r2SCAN+rVV10 run on reorganized amorphous InGaZnO₄ surface with OH termination after HF adsorption to a coverage of 3.4 nm⁻², 1.16 nm² cell (remark: a rebuilt layer, which a real surface needn't reach; from a provisional projection; one patch of a glass that a learned potential made) finished: pre-modification mean ICOHP of the back bonds to O that survive, at surface In that becomes bonded to 1 added F = -3.99 eV, average In-O back-bond ICOHP after surface modification (unbroken bonds, surface In with 1 added F) = -3.62 eV
r2SCAN+rVV10 run on amorphous Si₃N₄ functionalized with fluorine at 4.3 atoms/nm² and NH at 4.3 groups/nm², reaction N-H* + MoF6 → N-MoF5* + HF, 1.16 nm² cell (remark: one patch of a glass that a learned potential made; the slab has a lower form) finished: Bader charge of the reacting H atom at the transition state = 0.63 e, Bader charge of the reacting Mo atom at the transition state = 3.09 e, Bader charge of the reacting F atom at the transition state = -0.69 e
transition-state theory on r2SCAN+rVV10 run on clean Ru(0001) surface, reaction HfCp(NMe2)3 → C11H22HfN3* + H* (by C-H scission; HfCp(NMe2)3 = (cyclopentadienyl)tris(dimethylamido)hafnium) at a full inhibitor layer of 1,3-dimethylimidazol-2-ylidene (bound by IMe → C5H7N2* + ½ H2; 3.8 per nm²), less one molecule per cell,, 1.57 nm² cell, gas at 10 Pa (remark: not checked against measurements; a product has no bond to the surface, and might desorb; assumes that the H is carried off; with estimated vibrations) finished: log₁₀ of the net reaction rate per surface site (s⁻¹) at 150 °C, side reactions ignored = -10.1, log₁₀ of the net reaction rate per surface site (s⁻¹) at 250 °C, side reactions ignored = -9.5, log₁₀ of the net reaction rate per surface site (s⁻¹) at 350 °C, side reactions ignored = -9.1
rev-vdW-DF2 run on reaction TaH3(cyclo[CCHCHCHCH])(Cp)* → TaH3(Cp)* + cyclo[CCHCHCHCH]* on Si-terminated TaSi2(10-12) (remark: this method puts whole depositions too far uphill; the surface itself rearranges) finished: energy change of the surface reaction, each species adsorbed on its own = -0.69 eV
HSE06 on r2SCAN geometries run on amorphous indium-gallium oxide (1:2 In:Ga), Ga atom (bonded to 5 O at 1.89 to 2.00 Å), defect-free, quenched sample 1 (remark: such values missed their lab check; a learned potential made the glass) finished: gallium-71 quadrupolar coupling C_Q = 20.4 MHz
r²SCAN run on H_i point defect near the interface of a-HfO₂ on a-InGaZn₄O₇, 6.4 Å into the amorphous InGaZn4O7 from interface 2, bonded to 1 O at charge +1, bonded to 1 Ga at charge -1, Fermi level at the VBM of amorphous InGaZn4O7, against H2 molecules (remark: one site in one model; not checked against measurements) finished: formation energy of the +1 charge state = -1.91 eV, formation energy of the 0 charge state = 2.44 eV, formation energy of the -1 charge state = 3.31 eV
harmonic transition-state theory on RPBE//rev-vdW-DF2 run on splitting of surface-bound CHC into surface-bound C2 and one hydrogen adatom on the (001) face of beta-Mo₂N terminated by molybdenum and nitrogen finished: log10 k_fwd (s⁻¹) at 200 °C = 1.7, log10 k_fwd (s⁻¹) at 300 °C = 3.7, log10 k_fwd (s⁻¹) at 400 °C = 5.1, log10 of the reverse rate constant in s⁻¹ at 300 °C, per site at unit coverages = 4.9
r2SCAN+rVV10 + harmonic transition-state theory on rescaled r2SCAN geometries and vibrations run on Mo (molybdenum) (Im3̄m), Fᵢ diffusion, under 1 bar each of HF and H2, as if the solution stayed dilute and no compound formed (remark: not checked against measurements) finished: log₁₀ of the permeability Φ (atoms m⁻¹ s⁻¹) at 100 °C = -41.6, log₁₀ of the permeability Φ (atoms m⁻¹ s⁻¹) at 400 °C = -15.2, log₁₀ of the permeability Φ (atoms m⁻¹ s⁻¹) at 800 °C = -2.9